{"compound": "hydroxyl-terminated α-Al₂O₃(0001) at a bridging OH coverage of 15.3 nm⁻²", "system": "surface Al atom (bonded to 5 O; 1.4 Å below the adsorbate-free surface's top heavy atom) beside the adsorbed product of the step OH* + EtSH → SEt* + H2O, coverage 0.73 per nm²", "method": "r²SCAN on r²SCAN+rVV10 geometries", "remark": "the product may have lower forms", "Bader charge on Al in the ground state [e]": 2.49, "final-state Bader charge of Al, including the core-hole charge [e]": 2.91}